ZrSiO4, Cl migration by the interstitial mechanism, zircon-type, charge +1
functional: RPA+ on HSE06's orbitals
remark: this method missed its lab check
E_mig for diffusion along [0 0 1]: 0.29 eV

tetragonal ZrO2, interstitial Li (Li_i) diffusion, +1 charge state
functional: r2SCAN meta-GGA
remark: The r2SCAN search in the smaller supercell gave a path whose top lies 1.9 eV above this path's highest saddle in that same cell; r2SCAN's barrier changed by +1.64 eV from the smaller supercell to the larger, so it may not be converged in the cell's size; With this defect the whole of the smaller supercell can distort from the tetragonal structure, and fall in r2SCAN by 0.6 eV
energy barrier for three-dimensional migration: 2.11 eV

zircon-type HfSiO4, interstitial K (K_i) diffusion, +1 charge state
functional: CCSD(T) embedded in RPA+
remark: this method missed its lab check
E_mig for diffusion along [0 0 1]: 0.03 eV

LaAlO3 (R-3c), Cu migration by the interstitial mechanism, rhombohedral, charge +1
functional: r2SCAN meta-GGA
energy barrier for three-dimensional migration: 1.08 eV

β-Ga2O3, interstitial Ti (Ti_i) diffusion, +4 charge state
functional: HSE06 hybrid DFT
remark: this method missed its lab check
E_mig for diffusion along [0 0 1]: 0.87 eV

HfO2 (Pca21), Ti migration by the vacancy mechanism, polar orthorhombic, on Hf's site, paired with a vacancy of Hf, charge -4
functional: r2SCAN meta-GGA
migration barrier height along [0 0 1]: 2.38 eV
highest TS energy among impurity hops: 2.33 eV
(0 1 0) in-plane migration barrier (upper bound): 2.80 eV
upper limit on E_mig for 3D diffusion: 4.36 eV

ZnSe, interstitial Br (Br_i) diffusion, +1 charge state
functional: CCSD(T) embedded in RPA+
remark: this method missed its lab check
migration barrier in all three dimensions: 0.68 eV

anatase TiO2, interstitial N (N_i) diffusion, -1 charge state
functional: r2SCAN meta-GGA
remark: this method missed its lab check
migration energy barrier Em within the (0 0 1) plane: 2.04 eV

ordered zinc blende In0.5Ga0.5As, interstitial W (W_i) diffusion, +2 charge state, unpaired electrons: 2
functional: HSE06 hybrid DFT
remark: The search reached its limit of time before it had tried every likely hop, so a lower path is likelier than usual; If the spin changes on the way, to 4 unpaired electrons, the barrier in HSE06 could be as low as 0.90 eV
2D migration barrier in the (0 0 1) plane: 1.05 eV

NiYGe3 (Cmmm, no. 65), Ge vacancy (V_Ge) diffusion, path: the easiest
functional: r2SCAN on a learned potential's paths
migration energy ΔEm: 0.65 eV

4H-SiC, N–vacancy pair moving on the C sublattice, -1 charge state
functional: r2SCAN meta-GGA
remark: this method missed its lab check
migration energy barrier Em within the (0 0 1) plane: 3.85 eV

GaSb, interstitial Mn (Mn_i) diffusion, +2 charge state, unpaired electrons: 5
functional: HSE06 hybrid DFT
migration barrier in all three dimensions: 0.51 eV

rutile SnO2, interstitial P (P_i) diffusion, +5 charge state
functional: r2SCAN meta-GGA
remark: r2SCAN's barrier changed by +0.60 eV from the smaller supercell to the larger, so it may not be converged in the cell's size
migration barrier height along [0 0 1]: 1.42 eV
upper limit on E_mig for 3D diffusion: 3.30 eV

BN, In migration by the interstitial mechanism, zinc-blende, charge +3
functional: RPA+ on r2SCAN's orbitals
remark: In r2SCAN a form with the displaced host atom further from the guest, or the host further rearranged, lies up to 0.3 eV below the lowest compact form; this method missed its lab check
migration barrier in all three dimensions: 4.88 eV

RhV2Zr2 (I4/mmm, no. 139), vanadium vacancy (v_V) diffusion, path: the easiest
functional: r2SCAN on a learned potential's paths
migration energy ΔEm: 0.58 eV

Si3N4, As migration by the interstitial mechanism, β-phase, charge -1
functional: CCSD(T) embedded in RPA+
remark: this method missed its lab check
E_mig for diffusion along [0 0 1]: 0.35 eV